Calculated properties

| Formula | Symmetry | Theory | Remark | Pugh ratio (K/G) | Longitudinal speed of sound [km s⁻¹] | Transverse sound velocity [km s⁻¹] | Debye-averaged speed of sound [km s⁻¹] | θ_D [K] | κ_L,min [W/(m K)] |
|---|---|---|---|---|---|---|---|---|---|
| CuGa2Y | Cmmm | r2SCAN | metallic, and in good metals electrons carry most of the heat | 1.77 | 5.01 | 2.85 | 3.16 | 357 | 0.86 |
| MnRu2V5 | I4/mmm | r2SCAN | metallic, and in good metals electrons carry most of the heat | 1.44 | 5.84 | 3.50 | 3.88 | 491 | 1.3 |
| AlTe | P63/mmc | r2SCAN+rVV10 | - | 1.61 | 3.36 | 1.96 | 2.17 | 205 | 0.41 |
| Zr5S8 | R-3m | r2SCAN | metallic, and in good metals electrons carry most of the heat | 1.57 | 5.70 | 3.34 | 3.71 | 399 | 0.90 |
| EuNbO4 | C2/c | r2SCAN | - | 2.30 | 5.67 | 2.97 | 3.33 | 424 | 1.2 |
| Hg2Sr3 | P4/mbm | r2SCAN | metallic, and in good metals electrons carry most of the heat | 3.19 | 2.44 | 1.15 | 1.29 | 116 | 0.24 |
| ClNaO2 | C2/c | r2SCAN | - | 1.94 | 4.27 | 2.36 | 2.63 | 319 | 0.83 |
| IrMnZr | Imma | r2SCAN | metallic, and in good metals electrons carry most of the heat | 1.87 | 5.19 | 2.90 | 3.22 | 379 | 0.95 |
| GeMgS3 | P21/c | r2SCAN+rVV10 | - | 1.57 | 3.68 | 2.16 | 2.39 | 246 | 0.53 |
| Ca2CuFeO3S | P4/nmm | r2SCAN | - | 2.01 | 6.50 | 3.55 | 3.96 | 495 | 1.3 |
| antiferroelectric CNNa | - | r2SCAN | - | 1.98 | 5.01 | 2.75 | 3.07 | 364 | 0.93 |
| NSc3Sn | Cmmm | r2SCAN | metallic, and in good metals electrons carry most of the heat | 1.48 | 6.36 | 3.79 | 4.20 | 477 | 1.1 |
| Al2IrO6 | P42/mnm | r2SCAN | - | 1.89 | 7.90 | 4.40 | 4.90 | 689 | 2.1 |
| GaO2PS2 | C2 | r2SCAN | - | 1.42 | 4.62 | 2.78 | 3.08 | 344 | 0.80 |
| C13H21NO2 | P-1 | r2SCAN+rVV10 | - | 2.04 | 4.02 | 2.19 | 2.44 | 362 | 1.2 |
| AgMg2Pd5 | I4/mmm | r2SCAN | metallic, and in good metals electrons carry most of the heat | 3.26 | 4.52 | 2.11 | 2.38 | 284 | 0.78 |
| Fe2PdPt | P4/mmm | r2SCAN | metallic, and in good metals electrons carry most of the heat | 2.45 | 4.97 | 2.55 | 2.86 | 355 | 0.97 |
| AgCu4Y5 | P4/mmm | r2SCAN | metallic, and in good metals electrons carry most of the heat | 2.08 | 4.41 | 2.38 | 2.66 | 285 | 0.66 |
| B2MgRh5Sc2 | P4/mbm | r2SCAN | metallic, and in good metals electrons carry most of the heat | 2.04 | 6.09 | 3.31 | 3.70 | 463 | 1.3 |
| LaNiPdY | Amm2 | r2SCAN | metallic, and in good metals electrons carry most of the heat | 3.20 | 3.84 | 1.80 | 2.03 | 213 | 0.52 |
| Ni5S4 | I-42m | r2SCAN | metallic, and in good metals electrons carry most of the heat | 2.65 | 5.73 | 2.87 | 3.22 | 394 | 1.1 |
| Pd2O3 | Cmmm | r2SCAN | metallic, and in good metals electrons carry most of the heat | 4.07 | 5.84 | 2.51 | 2.84 | 376 | 1.2 |
| MgCrF5 | P21/c | r2SCAN+U | - | 1.35 | 5.63 | 3.43 | 3.79 | 496 | 1.3 |
| Co3Ir2 | C2/m | r2SCAN | metallic, and in good metals electrons carry most of the heat | 2.08 | 4.85 | 2.63 | 2.93 | 376 | 1.0 |
| AsNaO5V | P21/c | r2SCAN+U | - | 1.77 | 6.19 | 3.52 | 3.91 | 512 | 1.4 |
| O5Ti4 | I4/m | r2SCAN+U | - | 1.80 | 8.12 | 4.59 | 5.10 | 692 | 2.0 |
| Bi4CaPd3Sr2 | P-4m2 | r2SCAN+rVV10 | metallic, and in good metals electrons carry most of the heat | 3.50 | 3.15 | 1.43 | 1.62 | 160 | 0.37 |
| F6NaRb2V | R-3m | r2SCAN+U | - | 1.76 | 4.61 | 2.62 | 2.92 | 352 | 0.90 |
| GeHfSc3Si7 | Pmm2 | r2SCAN | metallic, and in good metals electrons carry most of the heat | 1.26 | 6.57 | 4.08 | 4.50 | 523 | 1.3 |
| Al2FePd9 | P4/mmm | r2SCAN | metallic, and in good metals electrons carry most of the heat | 3.21 | 5.04 | 2.37 | 2.66 | 326 | 0.92 |
| Ir3Ti4Zn | Fmmm | r2SCAN | metallic, and in good metals electrons carry most of the heat | 3.05 | 5.06 | 2.42 | 2.72 | 329 | 0.91 |
| CoMn3 | Immm | r2SCAN | metallic, and in good metals electrons carry most of the heat | 1.64 | 5.35 | 3.10 | 3.44 | 436 | 1.2 |